DFT results

- AlCHfN (P3m1, #156): r2SCAN meta-GGA shear modulus G 140 GPa, elastic modulus 346 GPa
- SiTa (Cmcm, #63): r2SCAN meta-GGA shear modulus G 106 GPa, elastic modulus 272 GPa
- orpiment (arsenious sulfide) (P21/c, #14): r2SCAN+rVV10 shear modulus G 14 GPa, elastic modulus 34 GPa [experimental value: As2S3 (amorphous, glass): shear modulus 6.48 GPa, Young's modulus 16 GPa]
- As4Ba2CeTh (Imma, #74): r2SCAN+rVV10 shear modulus G 35 GPa, elastic modulus 89 GPa
- ZrBr2 (zirconium(II) bromide) (P63/mmc, #194): r2SCAN+D4 shear modulus G 20 GPa, elastic modulus 48 GPa
- Nb2SiTe4 (P-1, #2): r2SCAN+rVV10 shear modulus G 28 GPa, elastic modulus 68 GPa
- CuPS (Pnma, #62): r2SCAN meta-GGA shear modulus G 44 GPa, elastic modulus 112 GPa
- Po4SrTe3 (Pm-3m, #221): DFT (PBEsol) shear modulus G 10 GPa, elastic modulus 27 GPa
- CdZnSb3As (P21/c): r2SCAN meta-GGA shear modulus G 22 GPa, elastic modulus 56 GPa
- Ge2Si (Cmcm, #63): r2SCAN meta-GGA shear modulus G 47 GPa, elastic modulus 116 GPa
- Ba2BiH2 (I4/mmm, #139): DFT (PBEsol) shear modulus G 14 GPa, elastic modulus 36 GPa
- Al2BiO6Y (R3, #146): r2SCAN meta-GGA shear modulus G 107 GPa, elastic modulus 265 GPa
- HfRh2Sb2Zr (P-4m2, #115): r2SCAN meta-GGA shear modulus G 70 GPa, elastic modulus 182 GPa
- Ag6Si5Te12Zn3 (R3, #146): r2SCAN meta-GGA shear modulus G 19 GPa, elastic modulus 50 GPa
- LaMoN3 (R3c): r2SCAN meta-GGA shear modulus G 49 GPa, elastic modulus 133 GPa
- GeO16Po7 (C2/c, #15): r2SCAN meta-GGA shear modulus G 49 GPa, elastic modulus 114 GPa
- In3S3Tl (Pnnm, #58): r2SCAN meta-GGA shear modulus G 18 GPa, elastic modulus 45 GPa
- CaGa2O4 (monocalcium gallate) (P21/c, #14): r2SCAN meta-GGA shear modulus G 39 GPa, elastic modulus 102 GPa
- tetragonal chromium monoboride: r2SCAN meta-GGA shear modulus G 244 GPa, elastic modulus 562 GPa
- RuZn5 (P-62m, #189): DFT (PBEsol) shear modulus G 39 GPa, elastic modulus 106 GPa
- NiZn2 (Pnma, #62): r2SCAN meta-GGA shear modulus G 41 GPa, elastic modulus 113 GPa
- NaS3Y2 (P63/mmc, #194): r2SCAN meta-GGA shear modulus G 37 GPa, elastic modulus 90 GPa
- Cu3Zn2Ga (P4/mmm): DFT (PBEsol) shear modulus G 30 GPa, elastic modulus 84 GPa
- CaDy2N6Ta2W (C2221, #20): r2SCAN meta-GGA shear modulus G 177 GPa, elastic modulus 434 GPa
- Pa2GeSi5 (P4/mmm): r2SCAN meta-GGA shear modulus G 84 GPa, elastic modulus 205 GPa
- Ca2AgNi2(AsO4)3 (C2/c): r2SCAN+U shear modulus G 47 GPa, elastic modulus 124 GPa
- Cu2GdO4Y (R-3m, #166): r2SCAN meta-GGA shear modulus G 34 GPa, elastic modulus 94 GPa
- As2GeTe4 (C2/m, #12): r2SCAN+rVV10 shear modulus G 23 GPa, elastic modulus 55 GPa
- BiCl6Lu (Amm2, #38): r2SCAN meta-GGA shear modulus G 11 GPa, elastic modulus 28 GPa
- Bi4O11SrTa2Te (Pmc21, #26): r2SCAN meta-GGA shear modulus G 54 GPa, elastic modulus 130 GPa
- As2Sb5Ta10Te (Pm, #6): r2SCAN+rVV10 shear modulus G 69 GPa, elastic modulus 174 GPa
- Ca2FGa2N2Na (I4/mmm, #139): r2SCAN meta-GGA shear modulus G 51 GPa, elastic modulus 126 GPa